formula  symmetry  case  method  remark  result
silyl-transfer reaction Ta(CH₃O)₅ + SiH₄ → Ta(CH₃O)₄(SiH₃) + CH₃OH in the gas phase  -  -  PW6B95-D3(BJ)//ωB97X-D3(BJ)  not checked against measurements  singlet TS enthalpy relative to isolated reactants (T = 298 K) 124.2 kJ/mol
Pt(111), with a quarter layer of O in fcc hollows (2×2)  -  Ru atom (in C10H9Ru; bonded to 10 C, and to Pt of the surface) of the adsorbed product of the step RuCp2 → C10H9Ru* + H* (RuCp2 dissociates at a C-H bond of a ring), coverage 0.94 per nm²  PBEsol ΔSCF on r²SCAN+rVV10 geometries  its lab check passed, but had no case like this; the program warned about the relaxation's electronic state; its calibration, in a metal, may not carry over; the product may have lower forms; less sure for a transition metal in a compound  binding energy of the Ru 3d5/2 photoemission line (zero at the Fermi level, calibrated using one measured line) 280.45 eV
θ-alumina  No. 12  F–F complex (FO–FO), charge +1, spin 1/2, on the O site with 3 Al at a mean 1.83 Å and the O site with 3 Al at a mean 1.79 Å, about C1 symmetry, nucleus: Al with 3 O at 1.75 to 1.80 Å and 1 F at 1.98 Å, 2.71 Å from the atom with the most spin  HSE06 hybrid DFT  this charge is never the stable one; the isotropic part lacks core polarization  isotropic ²⁷Al HFCC 361 MHz; ²⁷Al anisotropic hyperfine constant b (A∥ = a + 2b) 22.1 MHz
BN  F-43m  N on B's site, net spin 1 μB at charge -1 and 0 μB at charge -2, in a metastable form at charge -2  DD-r²SCAN + one-dimensional multiphonon theory with HSE06 coupling  depends on where the coupling is taken; such values missed their lab check badly, and real capture can be far faster  σn(T = 300 K) for direct multiphonon capture of an electron at a defect of charge -1 7e-19 cm²
β-Si3N4(0001) with 6.0 Si-H and 6.0 NH per nm²  -  O atom (in HO2; bonded to O, and to Si of the surface) of reacted O2 (turned into HO2 (with H from the slab, on Si)), coverage 0.67 per nm²  HSE06 ΔSCF on r²SCAN+rVV10 geometries  not checked against measurements; other products may be lower; less sure, as electrons probably drifted into a level that the hole pulls down  shift in O 1s core ionisation energy relative to oxygen attached to 2 H in H₂O gas -2.57 eV
N penetration TS at Al₃Ti(110) (Al-terminated)  -  the most weakly bound atom of an adsorbed layer of 5.7 N atoms/nm² (4 per cell), with the others left on the surface, between its most stable site on the surface and that up to 2.15 Å deep  rev-vdW-DF2  -  smaller of the two nitrogen normal-mode frequencies transverse to the reaction path with the host immobilized 597 1/cm; N vibrational frequency (higher of two transverse modes, frozen lattice) 687 1/cm
InGaZnO₄ in a low-density amorphous state at 4.75 g/cm³  -  O atom (neighbours Ga at 1.82 Å (which has 4 O), In at 2.11 Å (5 O), In at 2.11 Å (5 O)), defect-free, quenched sample 5, 1 eV broadening, energy scale calibrated to ZnO's measured peak  r²SCAN with half a core hole  such values missed their lab check; a learned potential made the glass  O K-edge XANES onset energy at σ = 0.25 Mb 532.04 eV; E_centroid (O K-edge XAS, 528–548 eV) 538.85 eV; O K-edge NEXAFS peak position (1st of 4) 534.2 eV; hν at the 2nd of 4 O K-edge absorption maxima 536.6 eV; O K-edge absorption peak energy (3rd of 4 peaks) 538.4 eV; photon energy of the 4th of 4 absorption maxima at the oxygen K edge 546.4 eV
indium phosphide  -  S–P complex (SP–PIn), charge +1, atom: S with 3 In at 2.52 Å and 1 P at 3.16 Å, part of the defect  r²SCAN ΔSCF  such values missed their lab check, which had only other elements; one k-point can split like atoms by about 0.3 eV  ΔEB(S 2p) relative to S_P (q = +1) -0.86 eV; initial-state term of ΔEB(S 2p) (reference: S on the P site, defect charge +1) -0.99 eV; final-state contribution to the S 2p core-level shift relative to S on the P site in charge state +1 0.13 eV